Computed values

Cu2Ni3Pd2 [Cm] was studied in DFT-PBEsol, where its density of states within about 0.4 eV of the Fermi level equals 1.301 states/eV per atom, its spin polarisation near the Fermi level equals -44.84 %, its largest spin moment on one atom equals 0.614 μB and its energy of mixing from Cu2Pd5 and Cu2Ni5 in the C2/m structure equals 22.78 meV/atom.
Within r2SCAN+rVV10, Cu at the Ni position (site 2 of 3) in PtNi3Ge4 [Pm] (8.33% Cu-doped) is found to have a density of states within about 0.4 eV of the Fermi level of 0.320 states/eV per atom.
N at the O position (next to 2 Ir and 1 Ru) in RuIrO4 [Cmmm] (substitution level 1/16) was studied in mBEEF, where its density of states within about 0.4 eV of the Fermi level equals 0.432 states/eV per atom.
Within DFT-PBEsol, Zr at the Ta position (next to 12 Mn, 3 Ta and 1 Ti) in TiTa3Mn8 [P3m1] (substitution level 1/9) is found to have a density of states within about 0.4 eV of the Fermi level of 1.392 states/eV per atom, a spin polarisation near the Fermi level of 1.02 % and a largest spin moment on one atom of 0.370 μB.
Within r2SCAN+SOC, Ga4AlBN4Sb2 [Cm] is found to have a density of states within about 0.4 eV of the Fermi level of 0.135 states/eV per atom.
Within DFT (LDA), Ir at the Fe position (site 1 of 2) in hexagonal BaFeO3 (substitution level 1/6) is found to have a density of states within about 0.4 eV of the Fermi level of 0.451 states/eV per atom, a spin polarisation near the Fermi level of 5.89 %, a net spin moment of the cell of 19.13 μB and a largest spin moment on one atom of 3.527 μB.
Within DFT-PBEsol, Co substituting for Fe in WFe4Zn [F-43m] (1 in 16) is found to have a density of states within about 0.4 eV of the Fermi level of 1.012 states/eV per atom, a spin polarisation near the Fermi level of -14.70 %, a net spin moment of the cell of 19.75 μB and a largest spin moment on one atom of 1.500 μB.
Ir substituting for Ga in V2GaC [P63/mmc] (1 in 8) was studied in DFT-HSE06, where its density of states within about 0.4 eV of the Fermi level equals 0.373 states/eV per atom.
Zn at the In position (site 1 of 3) in Au4In7Bi [P-43m] (substitution level 1/14) was studied in SG4, where its density of states within about 0.4 eV of the Fermi level equals 0.338 states/eV per atom.
Within r2SCAN+D3(BJ)-ATM, neutral Ag on the Al site in BaAg2AlSe4 [I222] (32-atom supercell) is found to have a density of states within about 0.4 eV of the Fermi level of 0.398 states/eV per atom.
Within DFT-r2SCAN, O at the N position (next to 5 Ti and 1 Zr) in ZrTi3N4 [Cmmm] (12.5% O-doped) is found to have a density of states within about 0.4 eV of the Fermi level of 0.371 states/eV per atom.
Hf at the Ta position (site 1 of 2) in TaIr [Pmma] (substitution level 1/12) was studied in DFT-PBEsol, where its density of states within about 0.4 eV of the Fermi level equals 0.780 states/eV per atom.
Mg substituting for Sn in Ag6SnSb [P4/mmm] (1 in 4) was studied in DFT-PBEsol (remark: doubtful), where its density of states within about 0.4 eV of the Fermi level equals 0.298 states/eV per atom.
Sn at the Al position (site 1 of 2) in D022 niobium trialuminide [I4/mmm] (substitution level 1/27) was studied in DFT-PBEsol, where its density of states within about 0.4 eV of the Fermi level equals 0.188 states/eV per atom.
Within vdW-DF2, a neutral O interstitial in Mo2Si [I4/mcm] (24-atom cell) is found to have a density of states within about 0.4 eV of the Fermi level of 0.671 states/eV per atom.
Ti2Sn [P6_3/mmc] was studied in DFT (LDA), where its density of states within about 0.4 eV of the Fermi level equals 0.885 states/eV per atom.
Within optB88-vdW, B2 RhAl [Pm-3m] is found to have a density of states within about 0.4 eV of the Fermi level of 0.344 states/eV per atom.
Within DFT-r2SCAN, HfNbMo2N4 [P3m1] is found to have a density of states within about 0.4 eV of the Fermi level of 0.489 states/eV per atom.
Y at the W position in D019 WIr3 (substitution level 1/6) was studied in DFT-PBEsol, where its density of states within about 0.4 eV of the Fermi level equals 0.472 states/eV per atom.
TaTi3C4 [Pm-3m] was studied in rev-vdW-DF2, where its density of states within about 0.4 eV of the Fermi level equals 0.263 states/eV per atom.
Hf at the Zr position in ZrTaC2 [R-3m] (substitution level 1/8) was studied in DFT-PBEsol, where its density of states within about 0.4 eV of the Fermi level equals 0.266 states/eV per atom.
Ge substituting for Nb in cubic perovskite BaNbO3 [Pm-3m] (1 in 8) was studied in MS-PBEl (remark: doubtful), where its density of states within about 0.4 eV of the Fermi level equals 0.266 states/eV per atom.
La3Ag2NiGa3 [P-62m] was studied in DFT-HSE06, where its density of states within about 0.4 eV of the Fermi level equals 0.560 states/eV per atom.
Zr2AuZn [I4/mmm] was studied in DFT-HSE06, where its density of states within about 0.4 eV of the Fermi level equals 0.822 states/eV per atom.
Within HSE12s, a neutral Ti vacancy defect (next to 8 Ti and 4 Zn) in Ti4Zn [I4/mmm] (25-atom supercell) is found to have a density of states within about 0.4 eV of the Fermi level of 0.742 states/eV per atom.
Re substituting for Y in AlB2-type YB2 [P6/mmm] (1 in 18) was studied in vdW-DF-cx, where its density of states within about 0.4 eV of the Fermi level equals 0.302 states/eV per atom.
Within optB88-vdW, Rb2CrF6 [Fm-3m] is found to have a density of states within about 0.4 eV of the Fermi level of 0.464 states/eV per atom, a spin polarisation near the Fermi level of 100 % and a largest spin moment on one atom of 1.813 μB.
Within DFT-PBEsol, a neutral Si vacancy defect (3-fold site) in Zr2Ru12Si7 [P-6] (42-atom supercell) is found to have a density of states within about 0.4 eV of the Fermi level of 0.801 states/eV per atom.
A neutral interstitial Li atom in Ba6Os2N6O [R-3] (30-atom supercell) was studied in AM05, where its density of states within about 0.4 eV of the Fermi level equals 0.595 states/eV per atom, its net spin moment of the cell equals 0.001 μB and its largest spin moment on one atom equals 0.001 μB.
La8Ge3Se5 [R-3m] was studied in HISS, where its density of states within about 0.4 eV of the Fermi level equals 0.224 states/eV per atom.
Hg substituting for Al (next to 6 Al and 6 Ti) in TiAl2 [I41/amd] (1 in 16) was studied in DFT-PBEsol, where its density of states within about 0.4 eV of the Fermi level equals 0.467 states/eV per atom.
Within DFT-HSE06, Sc3Te4 [Cmmm] is found to have a density of states within about 0.4 eV of the Fermi level of 0.317 states/eV per atom.